Computed values

An Al_{Hf} center in m-HfO₂ (M_tot = 1 μ_B at q = 0, M_tot = 0 μ_B at q = -1) was studied in HSE (remark: the same atoms are lower as another defect; such values missed their lab check), where its effective phonon energy (charge 0, along the 0/-1 configuration coordinate) equals 28 meV, its relaxation energy (charge -1, from the geometry of charge 0) equals 1.42 eV, its Huang Rhys factor (charge -1, from the geometry of charge 0) equals 41, its effective phonon energy (charge -1, along the 0/-1 configuration coordinate) equals 30 meV and its emission width at 0 K (electron capture at charge 0) equals 0.55 eV.